clean (001)-oriented monoclinic HfO$_{2}$ surface, surface O atom (bonded to 2 Hf, and to Mo of the adsorbate; 0.5 Å above the adsorbate-free surface's top heavy atom) beside reacted MoF6 (split into F4Mo (on Hf and O) and 2 × F (on Hf)), adsorbate coverage of 0.95 per nm² by r²SCAN ΔSCF on r²SCAN+rVV10 geometries (remark: its lab check passed, but had no case like this; the surface is metastable, as it has a lower form; other products may be lower) -> initial-state contribution to the substrate-referenced oxygen 1s binding-energy shift 1.96 eV